aqueous cleavage of the Si-O bond of Si(CH=CH2)(OH)2-OSiH3 (a cluster model of a low-k film or a silane's monolayer) by HF with H3O⁺, microsolvated by 3 additional H2O, c(preassociated etchant) = 1 mol/L, associative path
functional: PBE0-D3(BJ)/SMD//B3LYP-D4
remark: this method missed its lab check; the change with temperature is unreliable
log10 of the Eyring rate constant per bond (s⁻¹) at 80 °C and 1 M preassociated etchant: 1.3

cleavage of the Si–Si bond in the Si cluster model SiH(SiH3)(OH)-SiH3 by aqueous OH⁻, 3 additional explicit water molecules, 1 M etchant, associative mechanism
functional: PBE0-D3(BJ)/SMD//B3LYP-D4
remark: this method missed its lab check; the change with temperature is unreliable
per-bond log10 TST rate (rate in s⁻¹) for 1 M etchant at T = 80 °C: 4.3

Si–N bond-breaking reaction of Si(OH)3-NH2 (a cluster representing silicon nitride) with HF and acetic acid in water, microsolvated by 3 additional H2O, c(preassociated etchant) = 1 mol/L, associative path
functional: ωB97M-V/C-PCM//B3LYP-D4
remark: this method missed its lab check; the change with temperature is unreliable; ωB97M-V's Si-N barriers are far below those from measured etch rates
log10 of the Eyring rate constant per bond (s⁻¹) at 80 °C and 1 M preassociated etchant: 10.6

Si-H bond cleavage in Si(OSiH3)3-H (cluster model of Si native oxide) by aqueous HF2⁻, 3 additional explicit water molecules, 1 M etchant, associative mechanism
functional: LC-ωPBE-D3(BJ)/SMD//B3LYP-D4
remark: this method missed its lab check; the change with temperature is unreliable
per-bond log10 TST rate (rate in s⁻¹) for 1 M etchant at T = 80 °C: -2.4

H3PO4-promoted Si–N bond cleavage by H2O in aqueous solution at a Si(NH2)-NH corner of the silicon nitride model cage Si4(NH)6 (H on the other corners), 3 additional explicit water molecules, 1 M etchant, associative mechanism
functional: r2SCAN-D4/SMD//B3LYP-D4
remark: this method missed its lab check; the change with temperature is unreliable; ωB97M-V's Si-N barriers are far below those from measured etch rates
per-bond log10 TST rate (rate in s⁻¹) for 1 M etchant at T = 80 °C: 10.2
per-bond log10 TST rate (rate in s⁻¹) for 1 M etchant at T = 160 °C: 8.7

Si-Cl cleavage by HF(aq) in Si(OH)3-Cl, 3 additional explicit water molecules, 1 M etchant, direct pathway without adduct formation
functional: r2SCAN-D4/SMD//B3LYP-D4
remark: this method missed its lab check; the change with temperature is unreliable
per-bond log10 TST rate (rate in s⁻¹) for 1 M etchant at T = 80 °C: 5.4

aqueous-phase H3PO4 attack that cleaves the Ti–O bond of the Ti-silicate model cluster Ti(OH)3-OSi(OH)3, microsolvated by 3 extra waters, 1 mol/L etchant, metal binds the entering ligand first
functional: PBE0-D3(BJ)/SMD//B3LYP-D4
remark: this method missed its lab check; the change with temperature is unreliable; the metal has fewer neighbors than in many solids, so may react far more easily than its film; the metal may hold too few waters; ωB97M-V's barriers on metals are below measured ones; forms with a further bridge, which can be much lower, were left out
per-bond log10 TST rate (rate in s⁻¹) for 1 M etchant at T = 80 °C: 6.3
per-bond log10 TST rate (rate in s⁻¹) for 1 M etchant at T = 160 °C: 7.5

Si–Si scission by HF2⁻(aq) at SiH2-Si in a Si(100) cluster model (edge site, H-terminated Si10 cage), 3 additional explicit water molecules, 1 M etchant, associative mechanism
functional: r2SCAN-D4/SMD//B3LYP-D4
remark: this method missed its lab check; the change with temperature is unreliable; rough, as its top isn't a saddle; B3LYP-D4 and ωB97M-V disagree, so the saddle may be misplaced
per-bond log10 TST rate (rate in s⁻¹) for 1 M etchant at T = 80 °C: -3.0

aqueous oxidation of the Ge-H bond of GeH(GeH3)2-H (a cluster model of germanium) by H2O2 with NH3, +3 explicit H2O, [preassociated etchant] = 1 M, one-step oxidation
functional: PBE0-D3(BJ)/SMD//B3LYP-D4
remark: this method missed its lab check; the change with temperature is unreliable; B3LYP-D4 and ωB97M-V disagree, so the saddle may be misplaced; ωB97M-V's barriers for Ge and SiGe are far above those from measured etch rates
log10 of the Eyring rate constant per bond (s⁻¹) at 80 °C and 1 M preassociated etchant: -7.2

the aqueous cleavage of the Si-N bond of Si(NHSiH3)2(NH2)-NH2 (a cluster model of silicon nitride) by water (helped by H2PO4⁻), 3 further explicit waters, etchant at 1 mol/L, associative path
functional: r2SCAN-D4/SMD//B3LYP-D4
remark: this method missed its lab check; the change with temperature is unreliable; ωB97M-V's Si-N barriers are far below those from measured etch rates
per-bond log10 TST rate (rate in s⁻¹) for 1 M etchant at T = 80 °C: 4.9
per-bond log10 TST rate (rate in s⁻¹) for 1 M etchant at T = 160 °C: 5.7

Si-Ge bond breaking by HF2⁻(aq) in SiGe modeled as a SiH2(OH)-GeH3 cluster, 3 additional explicit water molecules, 1 M etchant, associative mechanism
functional: PBE0-D3(BJ)/SMD//B3LYP-D4
remark: this method missed its lab check; the change with temperature is unreliable; ωB97M-V's barriers for Ge and SiGe are far above those from measured etch rates
per-bond log10 TST rate (rate in s⁻¹) for 1 M etchant at T = 80 °C: 3.8

Si–O bond cleavage in Si(OH)3-OZr(OH)3 (zirconium silicate cluster model) by OH⁻ in aqueous solution, 3 additional explicit water molecules, 1 M etchant, associative mechanism
functional: r2SCAN-D4/SMD//B3LYP-D4
remark: this method missed its lab check; the change with temperature is unreliable; the metal has fewer neighbors than in many solids, so may react far more easily than its film; the metal may hold too few waters; forms with a further bridge, which can be much lower, were left out
per-bond log10 TST rate (rate in s⁻¹) for 1 M etchant at T = 80 °C: 1.0

cleavage of the Si–C bond in Si(CH2SiH3)F2-CH2SiH3 (model cluster for SiC or SiCO) by aqueous HF2⁻, 3 additional explicit water molecules, 1 M etchant, associative mechanism
functional: LC-ωPBE-D3(BJ)/SMD//B3LYP-D4
remark: this method missed its lab check; the change with temperature is unreliable
per-bond log10 TST rate (rate in s⁻¹) for 1 M etchant at T = 80 °C: -10.2

aqueous cleavage of the Al-O bond of [Al(OH)3-OSi(OH)3]⁻ (a cluster model of a silicate of Al) by H2O2 (keeping its O-O bond), microsolvated by 3 extra waters, 1 mol/L etchant, metal binds the entering ligand first
functional: PBE0-D3(BJ)/SMD//B3LYP-D4
remark: this method missed its lab check; the change with temperature is unreliable; the metal has fewer neighbors than in many solids, so may react far more easily than its film; the metal may hold too few waters; ωB97M-V's barriers on metals are below measured ones; forms with a further bridge, which can be much lower, were left out
per-bond log10 TST rate (rate in s⁻¹) for 1 M etchant at T = 80 °C: 1.4

H3O⁺-assisted Si–O scission of Si(OSiH3)2(NH2)-OSiH3 (SiON cluster model) by HF in water, microsolvated by 3 additional H2O, c(preassociated etchant) = 1 mol/L, associative path
functional: r2SCAN-D4/SMD//B3LYP-D4
remark: this method missed its lab check; the change with temperature is unreliable; probably overstates the barrier, as another protonated group would leave first
log10 of the Eyring rate constant per bond (s⁻¹) at 80 °C and 1 M preassociated etchant: 6.8

the aqueous cleavage of the In-O bond of In(OH)2(H2O)-OZn(OH)(H2O)2 (a cluster model of an oxide of In, Ga, Zn or Sn, such as IGZO or ITO) by HF, 3 further explicit waters, etchant at 1 mol/L, a path on which the metal first binds the new group
functional: r2SCAN-D4/SMD//B3LYP-D4
remark: this method missed its lab check; the change with temperature is unreliable; the metal has fewer neighbors than in many solids, so may react far more easily than its film; the metal may hold too few waters; ωB97M-V's barriers on metals are below measured ones; forms with a further bridge, which can be much lower, were left out
per-bond log10 TST rate (rate in s⁻¹) for 1 M etchant at T = 80 °C: 6.1